At the PBEsol + Landauer transport level, bcc Mo Σ17 (1 -5 5)/(-7 -1 1) asymmetric grain boundary (61.9°) with interstitial C (64 sites prescreened with a machine-learned potential, this one at rank 48 from the most stable, 0.71 solute atoms per square nanometre) (remark: the same calculation in r2SCAN missed its lab check on pure metals' clean boundaries) shows a ΔRA relative to the clean boundary of 0.064 fΩ m², an area-specific resistance of 0.963 fΩ m², an electron reflection coefficient R (mean), (1 -5 5) side incidence of 53.3 %, an electron reflection coefficient R (mean), (-7 -1 1) side incidence of 55.6 % and a conductance per area from the Landauer formula of 0.5660 ×10¹⁵ S/m².
At the LAK + Landauer transport level, an S atom in an interstitial site of the asymmetric 70° (10 -6 -4 1)/(8 -6 -2 -9) GB in hcp Ru (76 sites prescreened with a machine-learned potential, this one at rank 11 from the most stable, 0.99 solute atoms per square nanometre) (remark: the same calculation in r2SCAN missed its lab check on pure metals' clean boundaries) shows a ΔRA relative to the clean boundary of 0.066 fΩ m², an area-specific resistance of 0.831 fΩ m², an electron reflection coefficient R (mean), (10 -6 -4 1) side incidence of 54.0 %, an electron reflection coefficient R (mean), (8 -6 -2 -9) side incidence of 59.5 % and a conductance per area from the Landauer formula of 0.6830 ×10¹⁵ S/m².
According to r2SCAN + Landauer transport, fcc Cu Σ5 (210)[001] symmetric tilt grain boundary with Zn segregant (Cu-site substitution, solute areal density 3.5 nm⁻²) (remark: this method missed its lab check on pure metals' clean boundaries; may not be converged) has a ΔRA relative to the clean boundary of -0.014 fΩ m², an area-specific resistance of 0.127 fΩ m², a ⟨R⟩, average electron reflection probability of 12.8 % and a conductance per area from the Landauer formula of 1.009 ×10¹⁵ S/m².
At the r2SCAN + Landauer transport level, P substituting for Al at the Σ3 (111)[1-10] symmetric tilt grain boundary in CsCl-type NiAl (3.52 solute atoms per nm²) (remark: this method missed its lab check on pure metals' clean boundaries; may not be converged) shows a ΔRA relative to the clean boundary of 0.224 fΩ m², an area-specific resistance of 0.923 fΩ m², a ⟨R⟩, average electron reflection probability of 49.9 % and a conductance per area from the Landauer formula of 0.5411 ×10¹⁵ S/m².
According to PBEsol + SOC + Landauer transport, fcc Ir Σ5 (210)[001] symmetric tilt grain boundary with Cl segregant (Ir-site substitution, solute areal density 6.05 nm⁻²) (remark: the same calculation in r2SCAN missed its lab check on pure metals' clean boundaries) has a ΔRA relative to the clean boundary of 0.323 fΩ m², an area-specific resistance of 0.822 fΩ m², a ⟨R⟩, average electron reflection probability of 61.7 % and a conductance per area from the Landauer formula of 0.7503 ×10¹⁵ S/m².
According to LAK + Landauer transport, interstitial O at the Σ5 (310)[001] symmetric tilt grain boundary in fluorite CoSi2 (1.12 solute atoms/nm²) (remark: the same calculation in r2SCAN missed its lab check on pure metals' clean boundaries; a lower structure may exist; may not be converged) has a ΔRA relative to the clean boundary of -0.050 fΩ m², an area-specific resistance of 2.42 fΩ m², a ⟨R⟩, average electron reflection probability of 65.6 % and a conductance per area from the Landauer formula of 0.2707 ×10¹⁵ S/m².
At the r2SCAN + Landauer transport level, interstitial C at the (101)[010] symmetric tilt grain boundary in θ-CuAl2 (1.08 solute atoms per nm²) (remark: this method missed its lab check on pure metals' clean boundaries; a lower structure of the clean boundary exists) shows a ΔRA relative to the clean boundary of 0.049 fΩ m², an area-specific resistance of 0.719 fΩ m², a ⟨R⟩, average electron reflection probability of 41.2 % and a conductance per area from the Landauer formula of 0.5739 ×10¹⁵ S/m².
According to PBEsol + Landauer transport, Mn substituting for Ru at the Σ3 (112)[1-10] symmetric tilt grain boundary in CsCl-type RuAl (4.59 solute atoms per nm²) (remark: the same calculation in r2SCAN missed its lab check on pure metals' clean boundaries; the solute changed the boundary's structure; what a magnetic solute adds depends strongly on the functional; may not be converged) has a ΔRA relative to the clean boundary of 0.807 fΩ m², an area-specific resistance of 1.43 fΩ m², a ⟨R⟩, average electron reflection probability of 66.1 % and a conductance per area from the Landauer formula of 0.4630 ×10¹⁵ S/m².